First-principles data

Within r2SCAN+rVV10, α-PbO2-type TiO2 with 1 In for Ti and 1 F for O in 16 formula units (lowest arrangement found, stress-free, space group P1) (remark: not checked against measurements; the α-PbO2-type cell's phonons weren't tested) is found to have a min. lattice const. of 4.559 Å, a length of the second-longest cell vector of 4.920 Å, a largest of the lattice constants a, b and c of 5.529 Å, a formula-unit volume of 31.01 Å^3 and a largest atomic shift from an ideal position of 0.21 Å.